Al2AsSb (space group R3m) was studied in MACE-MPA-0 (machine-learned potential), where its atomic volume equals 26.4 Å3/atom.
A (100)-oriented surface of HfGeO4 (space group Cmmm) (9.7-Å-thick slab) was studied in LDA, where its surface energy equals 1.31 J/m2.